First-principles data

With r2SCAN, we obtain for the Ba₂Cu₂O₅(100) surface in Pna2₁, no. 33 (O (out of BaO) termination above Cu, Ba (out of BaO) and O) a Δz of surface O (positive away from the slab center) of -0.70 Å.

With r2SCAN+rVV10, we obtain for the rhombohedral silver antimony ditelluride(0001) surface (a half-occupied layer of Ag termination above Te) a Δz of surface Ag (positive away from the slab center) of -1.22 Å.

With r2SCAN, we obtain for the Sc₂TaRu₃(110) surface in Cmmm, no. 65 (a half-occupied layer of Ru termination above Sc, Ru and Ta) a Δz of surface Ru (positive away from the slab center) of -0.32 Å.

With r2SCAN, we obtain for the (001) surface of Na2Pd(NO3)4 in P21/c (ending in half a plane of O over O, N, O, half a plane of O and Na) a Δz of surface O (positive away from the slab center) of -0.19 Å.

Calculations on the Ni₂Ge₃O₈(001) surface in C2/m, no. 12 (a half-occupied layer of Ge termination above O) with r2SCAN+U yield a Δz of surface Ge (positive away from the slab center) of -1.54 Å.

Calculations on the KNaEuNbO₅(001) surface in P4/nmm, no. 129 (a half-occupied layer of K termination above O) with r2SCAN yield a Δz of surface K (positive away from the slab center) of -0.37 Å.

With r2SCAN+rVV10, we obtain for the Mn₂TiS₆(0001) surface in P3̄m1, no. 164 (S termination above Mn, S and S) a Δz of surface S (positive away from the slab center) of 0.01 Å.

With r2SCAN, we obtain for the YRuO₄(101̄) surface in P2₁/c, no. 14 (Y termination above RuO) a Δz of surface Y (positive away from the slab center) of -0.45 Å.

With r2SCAN, we obtain for the Bi₆NbO₁₂(112̄0) surface in R3̄, no. 148 (Bi termination above O and O) a Δz of surface Bi (positive away from the slab center) of -0.12 Å.

With r2SCAN, we obtain for the CaMn₂As₂(101̄1) surface in P3̄m1, no. 164 (Mn termination above As) a Δz of surface Mn (positive away from the slab center) of -0.34 Å.

Calculations on the (100) surface of Ca3Ag2Zn in P4/mmm (ending in half a plane of Ag2Zn over 3 Ca) with r2SCAN yield a Δz of surface Ag (positive away from the slab center) of -0.22 Å and a Δz of surface Zn (positive away from the slab center) of -0.34 Å.

With r2SCAN+rVV10, we obtain for the PdSiS₃(100) surface in C2/m, no. 12 (S termination above S and Pd) a Δz of surface S (positive away from the slab center) of 0.01 Å.

With r2SCAN, we obtain for the (110) surface of Ni5O4(AsO4)2 in C2/m (ending in half a plane of Ni over O) a Δz of surface Ni (positive away from the slab center) of -1.04 Å.

With r2SCAN, we obtain for the CoAl₆(110) surface in Cmcm, no. 63 (Al termination above 2 Al) a Δz of surface Al (positive away from the slab center) of -0.17 Å.

With r2SCAN, we obtain for the Zr₅AgSb₃(101̄1) surface in P6₃/mcm, no. 193 (a half-occupied layer of Ag termination above Zr) a Δz of surface Ag (positive away from the slab center) of 0.24 Å.

With r2SCAN, we obtain for the (101) surface of Cu3MnS4 in I-42m (ending in half a plane of Cu over S, Cu, S and Mn) a Δz of surface Cu (positive away from the slab center) of -1.30 Å.

With r2SCAN, we obtain for the Sr₂CaO₃(101̄1) surface in P3̄m1, no. 164 (a half-occupied layer of Ca termination above O) a Δz of surface Ca (positive away from the slab center) of -0.29 Å.

Calculations on the L21 GdAg₂In(100) surface (a half-occupied layer of Ag termination above GdIn) with r2SCAN yield a Δz of surface Ag (positive away from the slab center) of -0.21 Å.

With r2SCAN, we obtain for the LaAgTiO₄(001) surface in P4/nmm, no. 129 (Ag termination above O) a Δz of surface Ag (positive away from the slab center) of -0.12 Å.

With r2SCAN, we obtain for the Ti₄ON₃(110) surface in Pm3̄m, no. 221 (a half-occupied layer of Ti₂N₂ termination above Ti₂ON) a Δz of surface Ti (positive away from the slab center) of -0.27 Å and a Δz of surface N (positive away from the slab center) of -0.08 Å.

Calculations on the SrCu(0001) surface in P6₃/mmc, no. 194 (Sr termination above 2 Cu) with r2SCAN+rVV10 yield a Δz of surface Sr (positive away from the slab center) of -0.03 Å.

Calculations on the (201) surface of BiNiSe in P213 (ending in Ni over BiSe2) with r2SCAN yield a Δz of surface Ni (positive away from the slab center) of -1.24 Å.

With r2SCAN, we obtain for the LaYCu₂Si₂(101̄2) surface in P3̄m1, no. 164 (Si termination above Cu) a Δz of surface Si (positive away from the slab center) of -0.20 Å.

Calculations on the TiIrP(100) surface in Pnma, no. 62 (Ti termination above Ir) with r2SCAN yield a Δz of surface Ti (positive away from the slab center) of -0.34 Å.

Calculations on the Ag₄Cu₃F₁₀(001) surface in I4/mmm, no. 139 (F termination above Ag) with r2SCAN yield a Δz of surface F (positive away from the slab center) of -0.02 Å.

Calculations on the (103) surface of MgNi2O3 in Immm (ending in MgNi2O3 over MgNi2O3) with r2SCAN+U yield a Δz of surface Ni (positive away from the slab center) of -0.04 Å, a Δz of surface O (positive away from the slab center) of 0.00 Å and a Δz of surface Mg (positive away from the slab center) of -0.03 Å.

With r2SCAN, we obtain for the UIrGa₅(001) surface in P4/mmm, no. 123 (a half-occupied layer of Ir termination above 2 Ga) a Δz of surface Ir (positive away from the slab center) of -0.68 Å.

With r2SCAN, we obtain for the (103) surface of V3Au2 in I4/mmm (ending in half a plane of V over V and Au) a Δz of surface V (positive away from the slab center) of -0.29 Å.

With r2SCAN, we obtain for the NbSiAs(101) surface in P4/nmm, no. 129 (As termination above Si) a Δz of surface As (positive away from the slab center) of -0.12 Å.

With r2SCAN, we obtain for the Mn₃Au₁₁(100) surface in C2/m, no. 12 (2 Au termination above 2 Au and MnAu) a Δz of surface Au (positive away from the slab center) of -0.21 Å.

Calculations on the V₈Cr₂Ir(403̄) surface in C2/m, no. 12 (V₈Cr₂Ir termination above V₈Cr₂Ir) with r2SCAN yield a Δz of surface Cr (positive away from the slab center) of -0.17 Å and a Δz of surface Ir (positive away from the slab center) of -0.14 Å.

With r2SCAN+rVV10, we obtain for the rubidium tetraiodozincate(001) surface in P2₁/m, no. 11 (Rb termination above I) a Δz of surface Rb (positive away from the slab center) of -0.26 Å.